Computed values

Within r2SCAN on r2SCAN+rVV10 geometries, a freestanding (111)-oriented Hf$_{0.5}$Zr$_{0.5}$O$_{2}$ thin film 6 cation layers thick, cut from the ferroelectric orthorhombic Pca2_1 phase (polar axis c, Hf and Zr in alternate planes, with 1 × (OH⁻ added on the positive face and H⁺ added on the negative face), doped with 2 N for O and 1 O vacancy per 45 Å² cell, dopants in the outermost cation layer at the polarization's positive face) (remark: not checked against measurements; includes a lasting rearrangement of the host) is found to have a solution energy with NH$_{3}$ consumed and H$_{2}$O released of 2.130 eV per N. Within rev-vdW-DF2, the reaction SiH3N(CH3)2* → SiH2N(CH3)2* + H* on Si-terminated C54-TiSi2(111) precovered with 5.9 I per nm² (1.36 nm² cell) (remark: this method missed its lab check on clean surfaces' barriers; the layer has a lower arrangement that the search missed; the saddle has no imaginary mode on a rigid slab; the surface itself rearranges; any barrier to entering the layer is left out) is found to have an energy of the activated complex relative to the reactant in the gas phase of 0.24 eV. The complex formed by a Zn-for-Al substitution and a missing O atom in sapphire (Al$_{2}$O$_{3}$) (0 charge state, S = 1/2, symmetry close to C1) was studied in HSE06, where its net unpaired spin on all aluminum atoms combined equals 0.40 electrons, its net unpaired spin on all oxygen atoms combined equals 0.33 electrons and its net unpaired spin on all zinc atoms combined equals 0.27 electrons. Within ωB97M-V/SMD//B3LYP-D4, the aqueous cleavage of the Si-O bond of SiF-O at a bridgehead of the cage Si(OSiH2O)3SiH (a cluster model of SiO2) by HF with H3O⁺ (associative mechanism, 3 additional explicit waters, preformed etchant complex at 1 mol/L) (remark: this method missed its lab check) is found to have a Gibbs energy of activation at 25 °C taken as the largest increase from the reactants or any preceding minimum of 66.0 kJ mol⁻¹ and a log10 of the per-bond transition state theory rate in s⁻¹ at 25 °C with 1 M preformed etchant complex of 1.2. Within rev-vdW-DF2, the surface dissociation step CH$_{3}$CH(CH$_{3}$)CH(CH$_{3}$)CH$_{3}$* + * → CH$_{3}$CH(CH$_{3}$)C(CH$_{3}$)CH$_{3}$* + H* on Al/Ru-terminated RuAl(110) (remark: this method missed its lab check) is found to have an energy barrier for the surface reaction from the adsorbed initial state of 0.97 eV and an energy of the activated complex relative to the reactant in the gas phase of 0.19 eV. Within r2SCAN+rVV10, a single Zn atom adsorbed on Rh(111) (unreacted on the surface) (remark: this method missed its lab check; the slab's magnetism may be an artefact) is found to have a single-atom adsorption strength relative to the gas-phase atom (higher = more strongly bound) of 2.10 eV. Within HSE06 at r2SCAN's lattice, C on Si's site next to C on Si's site in 3C-SiC (F-43m) (3C polytype, charge +1, Cs symmetry, local vibrational mode: the 3rd highest of 5, mostly of atoms other than the defect's C and C, in a phonon gap) (remark: its lab check passed, but had no case like this) is found to have a vibrational frequency in the harmonic approximation of 721 cm^-1. a single Al adatom at a square-microfacet (A-type) step on the Mg(0001) surface was studied in PBEsol (remark: the same calculation in r2SCAN+rVV10 missed its lab check on metal adatoms; the adatom is metastable, as it's lower once it enters or rearranges the surface), where its step-foot adsorption energy, E$_{ads}$ = E(slab+atom) − E(slab) − E(atom) equals -3.373 eV. Within B2GP-PLYP-D3(BJ)//ωB97X-D3(BJ), the gas-phase dissociative electron attachment e⁻ + GaCp3 → GaCp2⁻ (rearranged) + Cp (remark: not checked against measurements) is found to have a thermodynamic threshold energy at 0 K of -0.10 eV. the reaction ScCp3* → ScCp2* + (Cp)* on Al/Sc-terminated Al3Sc(111) precovered with 3.4 C2H5 per nm² (A = 2.03 nm²) was studied in harmonic transition-state theory on optB88-vdW//rev-vdW-DF2 (remark: the same calculation in rev-vdW-DF2 missed its lab check on clean surfaces' barriers; the layer rearranges into a higher form than its reference, and a lower one may exist; any barrier to entering the layer is left out; only an estimate, as no saddle converged; may be too fast, as any rise to the separated fragments isn't counted), where its log₁₀ of the reaction probability per gas-surface collision at 300 °C, without blocking by the layer equals 0.0. Within DD-r2SCAN, the complex formed by a C-for-Si substitution and a Ti-for-Si substitution in β-Si$_{3}$N$_{4}$ (spin state with total moment 1 μB for defect charge -1 and 0 μB for defect charge -2, metastable form of the defect at charge -2) (remark: it has rearranged away from the named sites; a lower electronic state was found; one vibration describes it poorly; such values missed their lab check) is found to have a Huang-Rhys parameter for charge state -1, from the relaxed geometry of charge state -2 of 54, an effective vibrational quantum ħΩ at charge -1 along the generalized coordinate Q between charge states -1 and -2 of 36 meV, a Huang-Rhys parameter for charge state -2, from the relaxed geometry of charge state -1 of 41, an effective vibrational quantum ħΩ at charge -2 along the generalized coordinate Q between charge states -1 and -2 of 38 meV and a free-to-bound emission linewidth at 0 K (hole capture in charge state -2) of 0.57 eV. The reaction H2S → SH* + H* (dissociative adsorption) on pristine GaAs(110) surface (surface supercell of 1.35 nm²) was studied in r2SCAN+rVV10, where its d(H–As) at the TS (bond formed) equals 1.70 Å, its d(S–Ga) at the TS (bond formed) equals 2.37 Å, its d(H–S) at the TS (bond cleaved) equals 1.88 Å and its lower bound on the size of the imaginary frequency along the reaction coordinate at the TS equals 831 cm^-1. the protolytic elimination of HF from MoCl$_{3}$F$_{3}$ + HCl to form MoCl$_{4}$F$_{2}$ in the gas phase was studied in ωB97X-D3(BJ), where its first reactant's reacting Mo–F bond length equals 1.84 Å, its Mayer's bond order for the reacting molybdenum-fluorine bond in the first-listed reactant equals 0.95, its atomic charge of Mo in the first reactant from Hirshfeld population analysis equals 0.92 e, its R_H–Cl (reacting bond in reactant 2) equals 1.28 Å and its MBO of the reacting H–Cl bond in reactant 2 equals 0.99. In on Ge's site next to S on Ge's site in diamond-cubic Ge (Fd-3m) (at the measured lattice, charge 0, spin 1/2, about C3v symmetry, nucleus: Ge with 4 Ge at 2.45 Å, 6.1 Å from the atom with the most spin, mean of 6 alike) was studied in PBEsol on HSE06 geometries (remark: the cell is far too small for this state; sensitive to the k-mesh), where its site spin magnetisation (Voronoi-cell integration) equals 0.012 electrons. Within HSE06 on r2SCAN geometries, an O atom (bonded to 2 Ga and 1 Zn; 2.91 Å from the defect) at interstitial H (charge -1; as a hydroxyl; nearest metals Zn at 2.2 Å, Ga at 2.6 Å, Ga at 2.7 Å, Ga at 2.8 Å and Ga at 2.9 Å) in gallium zinc oxide (amorphous, 5 Ga per 1 Zn) (remark: such values missed their lab check; a learned potential made the glass; metals trap two of the electrons; includes a lasting rearrangement of the glass) is found to have a ¹⁷O QCC (C_Q) of 5.51 MHz. the reaction Ru(EtCp)(dmpd)* → Ru(CH3C(CH)CHC(CH2)CH3)(EtCp)* + H* on Ru(10-15) precovered with 5.9 NH per nm² (1.69 nm² cell, dmpd: 2,4-dimethylpentadienyl) was studied in RPBE//rev-vdW-DF2 (remark: the layer rearranges into a higher form than its reference, and a lower one may exist; the search may have missed a lower arrangement of the layer; the reactant is unbound in this method, so this means little), where its energy barrier for the surface reaction from the adsorbed initial state equals 0.19 eV. An In atom (bonded to 5 O; 2.84 Å from the defect) at interstitial H (charge +1; as a hydroxyl; nearest metals In at 2.6 Å, In at 2.7 Å, In at 2.7 Å, In at 2.8 Å and In at 2.9 Å) in amorphous In-Zn oxide (In:Zn = 1:1) was studied in HSE06 on r2SCAN geometries (remark: such values missed their lab check, which had only other elements; a learned potential made the glass), where its indium-115 quadrupolar coupling C_Q equals -252 MHz. the [Sn(HSO$_{4}$)(SO$_{4}$)(OH)(H$_{2}$O)$_{3}$] species in an aqueous medium (octahedral, singlet, ligand bound by 2 sulfuryl O, protonated at sulfuryl O; ligand, in any protonation state: sulfate) was studied in ωB97M-V/SMD//B3LYP-D4 with 12 explicit outer waters, where its total outer-water charge (IAO) equals 0.34 e. the gas-phase ligand-exchange reaction Si(CH$_{3}$)(OCH$_{3}$)$_{3}$ + Al(CH$_{3}$)$_{3}$ → Si(CH$_{3}$)$_{2}$(OCH$_{3}$)$_{2}$ + Al(CH$_{3}$O)(CH$_{3}$)$_{2}$ was studied in r2SCAN-D4//ωB97X-D3(BJ) (remark: not checked against measurements), where its ΔH$_{rxn}$ at 298 K equals -31.2 kJ mol⁻¹. A Se-for-O substitution in alpha-BeO was studied in r2SCAN with HSE06 band edges (remark: a further charge may be stable; the carriers may be the host's own), where its minimum stable charge state equals -2 e. OH⁻-induced splitting of Ge(OGeH$_{3}$)$_{2}$(OH)-OGeH$_{3}$ (GeO$_{2}$ model cluster) at its Ge–O bond under aqueous conditions (3 additional explicit water molecules, 1 M etchant, associative mechanism) was studied in ωB97M-V/SMD//B3LYP-D4 (remark: this method missed its lab check), where its electronic energy of the reactant complex relative to the isolated reactants equals -77.1 kJ mol⁻¹, its electronic energy of TS1 (Ge–O bond formation and 2 H transfers) relative to the separated reactants equals -41.1 kJ mol⁻¹, its E$_{el}$(adduct intermediate) − E$_{el}$(separated reactants) equals -92.1 kJ mol⁻¹, its electronic energy of the second transition state (Ge–O bond breaking) with respect to the isolated reactants equals -47.0 kJ mol⁻¹ and its electronic energy ΔE of the product complex referenced to the free reactants equals -79.2 kJ mol⁻¹. Within ωB97M-V//ωB97X-D3(BJ), the gas-phase dissociation MnCp(CO)2(PH3)⁻ (in loosely held pieces) → MnCp(CO)(PH3)⁻ + CO (remark: not checked against measurements; the double hybrid and the other functionals disagree) is found to have an energy change on dissociation at 0 K of 1.23 eV. Within r2SCAN, an O atom (bonded to 1 In and 3 Zn; 3.32 Å from the defect) at an O vacancy holding one H (charge -1; as H on metal; the missing O was bonded to 2 In and 2 Zn; nearest metals Zn at 1.9 Å, In at 1.9 Å, Zn at 2.4 Å, In at 2.6 Å and Zn at 3.0 Å) in amorphous In-Zn oxide (In:Zn = 1:2) (remark: not checked against measurements; a learned potential made the glass; it may ionize in a larger cell; metals trap two of the electrons, and in HSE06 such forms are almost never as stable as charge +1; without the cell's charged background, about 0.2 eV higher per unit of positive charge; with the core hole its sign may differ) is found to have an initial-state ΔBE(O 1s) vs. the O mean in the defect-free film of 0.10 eV and an O 1s binding energy shift without final-state effects, relative to the same atom in the absence of the defect of 0.05 eV. Within CCSD(T)//ωB97X-D3(BJ), the gas-phase abstraction In(CH3)3 + Br → In(CH2)(CH3)2 + HBr is found to have a ΔH$_{rxn}$ at 298 K of 52.0 kJ mol⁻¹. One CO2 molecule in As$_{2}$Se$_{3}$ glass (single-cell bottleneck, center-to-nearest-atom distance 1.62 Å in the pristine glass, closest approach 3.04 Å between O and Se, evaluated at the transition state) was studied in r2SCAN+rVV10 (remark: a learned potential made the glass), where its net molecular charge (Bader) equals -0.08 e, its maximum bond length in the molecule equals 1.172 Å, its maximum displacement d$_{max}$ of any glass atom equals 2.43 Å and its glass-network distortion energy ΔE$_{dist}$ equals 0.55 eV. the reaction CoCp2(g) + 20/3 O3(g) → Co(s) + 10 CO2(g) + 5 H2(g) was studied in RPBE//rev-vdW-DF2 (remark: this method missed its lab check, putting depositions too far uphill), where its ΔE$_{rxn}$ (electronic) equals -50.45 eV, its Gibbs reaction energy at 200 °C, all gases at 1 bar each equals -55.23 eV, its Gibbs reaction energy at 300 °C, all gases at 1 bar each equals -56.13 eV and its Gibbs reaction energy at 400 °C, all gases at 1 bar each equals -57.02 eV. Within HSE06, a Pt-for-Zr substitution in monoclinic ZrO$_{2}$ (P2$_{1}$/c) (spin magnetic moments of 0 and 1 μB in charge states 0 and -1, respectively) (remark: one charge is never the lowest (negative U); the host also self-traps holes; such values missed their lab check) is found to have a free-to-bound emission linewidth at 0 K (hole capture in charge state -1) of 0.63 eV. Within HSE06 on r2SCAN geometries, interstitial germanium atom at a 90° Shockley partial dislocation in Si (Fd$\bar{3}$m) (Burgers vector 1/6⟨112⟩, line along ⟨110⟩, glide plane (111), core structure: glide set, with the single-period reconstruction, one defect per 15.4 Å of line) (remark: not checked against measurements) is found to have an equilibrium charge state q at the dislocation core for E$_{F}$ = E$_{VBM}$ + E$_{g}$/2 of 0.00 e, a lowest-formation-energy charge state in the bulk crystal, E$_{F}$ at midgap of 2 e, a Fermi level above the bulk VBM at which the defect at the core changes between charge states 0 and -1 of 0.82 eV and a charge transition level ε(+2/0) in the bulk, relative to the VBM of 0.63 eV. 2H-WSe2 (P63/mmc) with F on 1% of the Se sites (3.2×10²⁰ cm⁻³) (bulk layered crystal, periodic array of neutral dopants, at the undoped r2SCAN+rVV10 lattice, site symmetry m, no spin-orbit coupling) was studied in TASK on r2SCAN+rVV10 geometries (remark: not checked against measurements; another form is close in energy, and other methods may prefer it; one dopant per cell can't show mixed charge states), where its host-band free-carrier density normalised to the dopant density equals 0.00. the aqueous cleavage of the Ti-N bond of Ti(OH)3-NHTi(OH)3 (a cluster model of the oxidised surface of a nitride of Ti) by oxalic acid (3 further explicit waters, etchant at 1 mol/L, a path on which the metal first binds the new group) was studied in ωB97M-V/SMD//B3LYP-D4 (remark: this method missed its lab check; the metal has fewer neighbors than in many solids, so may react far more easily than its film; the metal may hold too few waters; ωB97M-V's barriers on metals are below measured ones; forms with a further bridge, which can be much lower, were left out), where its Gibbs energy of activation at 25 °C taken as the largest increase from the reactants or any preceding minimum equals 33.6 kJ mol⁻¹ and its common logarithm of the transition-state theory (TST) rate per bond per second in 1 molar etchant at 25 °C equals 6.9. Within r2SCAN molecular dynamics, one impact of a neutral 25 eV Ar atom on Mo(110), with half a layer of O in threefold hollows (2×1) (incident along the normal, on a line that passes 0.97 Å from Mo 0.1 Å below the top and 1.70 Å from Mo at the top, slab at 0 K, depths below the host's highest atom, negative above it) (remark: one trajectory, not a mean) is found to have a potential energy change ΔV at 148.8 fs along the trajectory of 11.48 eV and a potential energy change ΔV at 316.8 fs along the trajectory of 7.56 eV. The band of the antisymmetric Si-H stretch of SiH2 bonded to two O (one mode per cell) at the reacting site after the step O-SiH2(NEt2)* + H2O → O-SiH2(OH)* + HNEt2 (earlier: SiH2(NEt2)2 binds at O-H and loses NEt2 as HNEt2) on amorphous InGaZnO4 with 6.9 OH per nm² (1.2 nm² cell) was studied in rev-vdW-DF2 (remark: such values missed their lab check in r2SCAN+rVV10; one small patch, and a learned potential made the glass; the product may have lower forms), where its vibrational frequency in the harmonic approximation equals 2059 cm^-1.